| formula | case | functional | remark | result |
|---|---|---|---|---|
| amorphous silicon oxycarbide with 9% C and no H (modelled as Si42C10O64) | reaction Si-C + H2S → Si-SH + H-C of one molecule with one Si-C bond, at one 1.97 Å bond picked for a low product, with the attacked Si bonded to 3 O and 1 C, and the leaving C to 4 Si at angles of 100°, 110° and 111° to the bond, with the molecule beside it, before it reacts | r2SCAN+rVV10 | the glass is a bond-switching model | distance from the attacked Si to the leaving C 1.97 Å; distance from the attacked Si to the molecule's S 5.37 Å; distance from the molecule's S to the transferred H 1.34 Å; distance from the leaving C to the transferred H 5.32 Å |
| organosilicate glass (SiCOH) with CH2 as a quarter of its bridges (modelled as Si32C16O48H32) | reaction Si-C + CH3OH → Si-OCH3 + H-C of one molecule with one Si-C bond, at one 1.86 Å bond picked for a low transition state, with the attacked Si bonded to 3 O and 1 C, and the leaving C to 2 H and 2 Si at angles of 110°, 110° and 112° to the bond, with the molecule beside it, before it reacts | r2SCAN+rVV10 | the glass is a bond-switching model | distance from the attacked Si to the leaving C 1.86 Å; distance from the attacked Si to the molecule's O 2.80 Å; distance from the molecule's O to the transferred H 0.97 Å; distance from the leaving C to the transferred H 3.21 Å |